DFT results

Calculations on La8Pd2Se2SO3 (C2/m) with PBEsol yield a volume of 22.5 Å³ per atom.